Simulation summary

[RPBE on rev-vdW-DF2 geometries] Bi adatom on free-standing 1H-TaS2 monolayer with a Ta monovacancy (remark: not checked against measurements; leaving the opening costs more): ΔE‡ for passage through the sheet, relative to the landing site = 1.26 eV